Simulation summary

surface reaction CH2CH(O)CHCH_ads → CH2CHO_ads + C2H2_ads over Mo(110)
functional: RPBE//rev-vdW-DF2
remark: not checked against measurements
reaction energy with each species adsorbed separately: -1.17 eV

reaction CHCH(O)CHC* + O* → CCHCH(C)O* + OH* on the Ru(0001) surface
functional: RPBE//rev-vdW-DF2
remark: not checked against measurements
reaction energy with each species adsorbed separately: 0.46 eV

reaction IrCl(CO)3* + Zn* → Ir(CO)3* + ZnCl* on the Ir(111) surface
functional: rev-vdW-DF2
remark: this method puts whole depositions too far uphill
reaction energy with each species adsorbed separately: -0.36 eV

cyclo[CH2CH2CHCHCH]* → CpH* + H* on W(110)
functional: r2SCAN+rVV10//rev-vdW-DF2
remark: not checked against measurements
reaction energy with each species adsorbed separately: -0.71 eV

amorphous SiO2 with 4.1×10¹⁴ OH/cm², reaction EtSH → SEt* + H* (by S-H scission, opening one of the surface's Si-O bonds; EtSH = ethanethiol), 1.45 nm² supercell
functional: HSE06-D3(BJ)//r2SCAN+rVV10
remark: not checked against measurements; one patch of a glass that a learned potential made; the slab has a lower form
ΔE, separated reactants → adsorbed products: -0.07 eV